Q: What does r2SCAN+rVV10 give for polar Hf0.5Zr0.5O2 with Pca2_1 symmetry in bulk form (ordered alloy, stress-free) (remark: not checked against measurements)?
A: The spontaneous polarization normal to (001) (counted from cubic fluorite) is 54.7 μC/cm².

Q: What does r2SCAN+rVV10 give for BaTiO3 (bulk, tetragonal, P4mm) (at -2% biaxial strain in its (001) plane) (remark: not checked against measurements)?
A: The spontaneous polarization normal to (001) is 45.0 μC/cm².